First-principles data

- Cu3Au-type Pt3Sn: PBE density of states within about 0.2 eV of the Fermi energy 0.297 states/eV per atom, ⟨vF⟩ 3.094 10⁵ m/s
- luzonite (Cu3AsS4): PBEsol (remark: doubtful) density of states within about 0.2 eV of the Fermi energy 0.176 states/eV per atom
- tetragonal titanium hydride: LDA (ρλ)_ab 14.60 10⁻¹⁶ Ω m², ρλ figure of merit for c-axis transport 13.16 10⁻¹⁶ Ω m²
- Si3HfCN3 [P4mm]: PBE density of states within about 0.2 eV of the Fermi energy 0.240 states/eV per atom
- Y4Sb3P [Pm-3m]: PET-OMAD-S (machine-learned potential) polycrystalline shear modulus in the Voigt-Reuss-Hill approximation 38.83 GPa, E_Hill 97.06 GPa, frequency of the highest optical mode at Γ in the computed cell 191.2 1/cm, ΔH_mix relative to YSb (Fm-3m) and YP (Fm-3m) 75.58 meV/atom, Poisson's ratio (Voigt–Reuss–Hill average) 0.250, aggregate compressional wave velocity VP 4.490 km s⁻¹
- C54 TiSi2 [Fddd], -1.5% uniaxial strain along [010]: r²SCAN density of states within about 0.2 eV of the Fermi energy 0.336 states/eV per atom, Drude plasma energy ħω_p averaged over directions 5.399 eV, direction-averaged resistivity scaling figure of merit (ρ0λ) 11.96 10⁻¹⁶ Ω m² [lab value: unstrained TiSi2 (Fddd): plasma energy 4.2 eV (optical)]
- AgCuAl [F-43m]: PBEsol mean atomic volume 17 Å3/atom
- CaAlSiH [P3m1]: PBEsol second-order elastic constant C44 41.60 GPa, Poisson's ratio (Voigt–Reuss–Hill average) 0.207, aggregate compressional wave velocity VP 6.828 km s⁻¹, transverse sound velocity vt of the polycrystalline aggregate 4.148 km s⁻¹, elastic-constant Debye temperature TD 533.5 K